Task: estimate the r2SCAN result for Ta4NbFe [C2/m].
Answer: Poisson's ratio (Hill average) 0.347, longitudinal speed of sound in a polycrystal 4.373 km/s, transverse speed of sound in a polycrystal 2.119 km/s and elastic Debye temperature 276.8 K

Q: What does r²SCAN+D3(BJ) give for AlSI [Pmn21] (remark: doubtful)?
A: The Poisson's ratio (Hill average) is 0.216.